Q: What does r2SCAN give for orthorhombic germanium(IV) oxide (GeO2) [#61] (in the unit cell of TiO2)?
A: The energy at which optical absorption first reaches 10 per micrometre is 3.949 eV, the R(589 nm) is 14.33 %, the refractive index n (λ = 589 nm) is 2.216, the k (589 nm) is 0.061, the refractive index n (λ = 193 nm) is 2.180 and the k (193 nm) is 0.708.
Experiment gives unstrained GeO2 (amorphous) a refractive index of 1.608 (at 589 nm, 293 K).

Task: estimate the SOGGA result for monoclinic magnesium diarsenate (Mg2As2O7) [#12] (in the unit cell of Mg2Ta2O7).
Answer: energy at which optical absorption first reaches 10 per micrometre 3.908 eV, R(589 nm) 10.13 %, refractive index n (λ = 589 nm) 1.934, k (589 nm) 0.000, refractive index n (λ = 193 nm) 1.821 and k (193 nm) 0.451

Task: estimate the N12-SX result for ZnGeO3 [Pnma].
Answer: energy at which optical absorption first reaches 10 per micrometre 5.222 eV, R(589 nm) 10.57 %, refractive index n (λ = 589 nm) 1.963, k (589 nm) 0.000, refractive index n (λ = 193 nm) 2.228 and k (193 nm) 0.303

Q: What does MN15-L give for monoclinic Li4CdN2 [#12] (biaxial ε∥ = -2.4%, (0001) plane)?
A: The energy at which optical absorption first reaches 10 per micrometre is 2.148 eV, the R(589 nm) is 29.74 %, the refractive index n (λ = 589 nm) is 3.339, the refractive index n (λ = 193 nm) is 1.314 and the k (193 nm) is 1.154.

Task: estimate the EV93 result for tetragonal La2MoO6 [#121] (P = 12 GPa).
Answer: energy at which optical absorption first reaches 10 per micrometre 4.256 eV, R(589 nm) 14.70 %, refractive index n (λ = 589 nm) 2.244, k (589 nm) 0.000, refractive index n (λ = 193 nm) 2.361 and k (193 nm) 1.213

Q: What does HSE06 give for trigonal InSnO3 [#162] (biaxial ε∥ = -2.4%, (0001) plane)?
A: The energy at which optical absorption first reaches 10 per micrometre is 3.782 eV, the R(589 nm) is 11.35 %, the refractive index n (λ = 589 nm) is 2.016, the k (589 nm) is 0.000, the refractive index n (λ = 193 nm) is 1.795 and the k (193 nm) is 0.861.

Q: What does HSE06 give for cubic Be6CdHgS8 [#216]?
A: The energy at which optical absorption first reaches 10 per micrometre is 4.524 eV, the R(589 nm) is 16.30 %, the refractive index n (λ = 589 nm) is 2.354, the k (589 nm) is 0.000, the refractive index n (λ = 193 nm) is 3.064 and the k (193 nm) is 0.758.

Task: estimate the PBEsol result for TiZrO4 [C2/m] (+1.5% uniaxial strain along [001]).
Answer: energy at which optical absorption first reaches 10 per micrometre 3.466 eV, R(589 nm) 17.93 %, refractive index n (λ = 589 nm) 2.469, k (589 nm) 0.000, refractive index n (λ = 193 nm) 1.977 and k (193 nm) 1.165
Measurements on TiZrO4 (Pbcn) find a refractive index of 2.2 (film, at 500 nm).

Q: What does MVS give for orthorhombic In3Ga5P5As3 [#25]?
A: The energy at which optical absorption first reaches 10 per micrometre is 2.984 eV, the R(589 nm) is 28.11 %, the refractive index n (λ = 589 nm) is 3.256, the k (589 nm) is 0.031 and the k (193 nm) is 2.637.

Task: estimate the HSE06 result for monoclinic Pb2SnZnSe4 [#6].
Answer: energy at which optical absorption first reaches 10 per micrometre 2.338 eV, R(589 nm) 29.86 %, refractive index n (λ = 589 nm) 3.407, k (589 nm) 0.086, refractive index n (λ = 193 nm) 1.381 and k (193 nm) 1.911

Task: estimate the r²SCAN+D3(BJ) result for hexagonal elemental nitrogen (N) [#194] (P = 1 GPa).
Answer: energy at which optical absorption first reaches 10 per micrometre 7.943 eV, R(589 nm) 3.514 %, refractive index n (λ = 589 nm) 1.461, k (589 nm) 0.000, refractive index n (λ = 193 nm) 1.617 and k (193 nm) 0.000
Measurements on N2 (solid) at ambient pressure find a refractive index of 1.22 (4 K).

Q: What does OFR2 give for trigonal InGeP [#156] (in the unit cell of AlGeP)?
A: The energy at which optical absorption first reaches 10 per micrometre is 2.147 eV, the R(589 nm) is 38.16 %, the refractive index n (λ = 589 nm) is 4.191, the k (589 nm) is 0.400, the refractive index n (λ = 193 nm) is 1.292 and the k (193 nm) is 2.829.

Task: estimate the HSE06 result for YbI2 [Pnnm].
Answer: energy at which optical absorption first reaches 10 per micrometre 5.551 eV, R(589 nm) 10.40 %, refractive index n (λ = 589 nm) 1.952, k (589 nm) 0.000, refractive index n (λ = 193 nm) 2.713 and k (193 nm) 1.061

Q: What does DD-r²SCANH give for rhombohedral CO14 [#166]?
A: The energy at which optical absorption first reaches 10 per micrometre is 10.41 eV, the R(589 nm) is 3.738 %, the refractive index n (λ = 589 nm) is 1.479, the k (589 nm) is 0.000, the refractive index n (λ = 193 nm) is 1.552 and the k (193 nm) is 0.000.

Task: estimate the PBEsol result for M'-lutetium orthotantalate (biaxial ε∥ = +0.75%, (010) plane).
Answer: energy at which optical absorption first reaches 10 per micrometre 4.513 eV, R(589 nm) 16.35 %, refractive index n (λ = 589 nm) 2.358, k (589 nm) 0.000, refractive index n (λ = 193 nm) 2.425 and k (193 nm) 1.019

Q: What does GAM give for orthorhombic Cd3HgSe2Te2 [#38]?
A: The energy at which optical absorption first reaches 10 per micrometre is 1.832 eV, the R(589 nm) is 30.38 %, the refractive index n (λ = 589 nm) is 3.259, the k (589 nm) is 0.764, the refractive index n (λ = 193 nm) is 1.680 and the k (193 nm) is 2.135.